Simulation summary

According to DFT-PBEsol, LaYSc2Au4Si4 (space group C2/m) has a formation energy of -0.8 eV atom⁻¹.
According to RPA@r2SCAN, RbKF2 (space group R-3m) has a formation energy of -2.9 eV atom⁻¹.
At the hybrid DFT (HSE06) level, the Zr-Ag-Ga compound ZrAgGa2 (space group P4/mmm) shows a formation energy of -0.4 eV atom⁻¹.
According to PET-OMAD-S+D3(BJ) (machine-learned potential), indium gallium aluminum telluride (InGaAl4Te6) (space group Cm) has a formation energy of -0.2 eV atom⁻¹.
According to DFT (LDA), the Li-Hf-Rh-Pb compound LiHfRhPb (space group F-43m) has a formation energy of -0.5 eV atom⁻¹.
According to r2SCAN+SOC, MgCuAl (space group Imma) has a formation energy of -0.2 eV atom⁻¹.
According to RPA@r2SCAN, TaTiNbAu (space group P4mm) has a formation energy of -0.1 eV atom⁻¹.
At the PET-OMat-S (machine-learned potential) level, AlB3P2Sb2 (space group Cmm2) shows a formation energy of 0.2 eV atom⁻¹.
At the DFT-PBEsol level, strontium gold silicide (SrAu2Si2) (space group I4/mmm) shows a formation energy of -0.6 eV atom⁻¹.
According to DFT-PBEsol, the Ta-Mo compound Ta2Mo3 (space group I4/mmm) has a formation energy of -0.2 eV atom⁻¹.
At the DFT-PBEsol level, tin germanide (Sn3Ge11) (space group R3m) shows a formation energy of 0.0 eV atom⁻¹.
According to TM, barium rhodium antimonide (BaRh2Sb2) (space group I4/mmm) has a formation energy of -0.7 eV atom⁻¹.
According to rMS-RPBEl, the Ti-Ag-In compound TiAg2In (space group F-43m) has a formation energy of 0.0 eV atom⁻¹.
According to DFT-PBEsol, Zn4SSeTe2 (space group I-42m) has a formation energy of -0.5 eV atom⁻¹.
At the DFT (LDA) level, KAsTe2 (space group R3m) shows a formation energy of -0.4 eV atom⁻¹.
At the revTPSS level, Ge4SeTe3 (space group Cmmm) (remark: doubtful: it includes the strain energy of another functional's geometry) shows a formation energy of -0.1 eV atom⁻¹.